According to DFT (r2SCAN), oxygen vacancy near the interface of (0001)-oriented GaN with HfO₂ (3.0 Å into amorphous HfO₂ from interface 1 (Ga face, (0001), of GaN), site bonded to 3 Hf) (remark: one site in one model; shallow levels aren't counted; the defect moves or rebonds away from this site; a lower structure may be missing) has a lowest-energy charge state over the entire GaN bandgap of 2 e.
According to hybrid DFT (HSE06), an N-vacancy–2F complex near the interface of an Al₂SiO₅ overlayer on GaN(0001) (Ga-face GaN(0001)/Al₂SiO₅, interface no. 1, 1.5 Å on the GaN side) (remark: one site in one model; shallow levels aren't counted) has a lowest-energy charge state over the entire GaN bandgap of 1 e.